{"compound": "ScGe2SbSe5", "space_group": "#156", "method": "rev-vdW-DF2", "remark": "doubtful", "electron effective mass m* [m0]": 0.58}